compound  case  theory  remark  result
amorphous InGaZnO4 surface with OH at an areal density of 6.9 nm⁻²  C atom (bonded to 3 H and N; one of 10 alike) of intact adsorbed Ta(NMe2)5, coverage 0.86 per nm²  PBEsol ΔSCF on r2SCAN+rVV10 geometries  its lab check passed, but had no case like this; one small patch, and a learned potential made the glass; the surface is metastable, as it has a lower form; at best metastable, as a reacted form is lower  core-level C 1s binding energy (from the vacuum level of the adsorbate-free surface, calibrated to one measured line) 289.76 eV
alpha-cristobalite SiO2 (101) surface, single silanol coverage 4.9 /nm²  reaction O-Mo(NtBu)2(NMe2)* + H → O-Mo(NtBu)2(NMeCH2)* + H2 (hydrogen abstraction by a radical; following O-H* + Mo(NtBu)2(NMe2)2 → O-Mo(NtBu)2(NMe2)* + HNMe2; the grafted Mo is bonded to one O of the surface), 1.63 nm² cell  HSE06-D3(BJ)//r2SCAN+rVV10  not checked against measurements  adsorption energy before reaction (negative if bound) 0.05 eV; reaction energy (from the separated reactants to the separated products) -0.64 eV; reaction energy (from the separated reactants to the adsorbed products, before desorption) -0.71 eV; desorption energy of the gaseous product 0.07 eV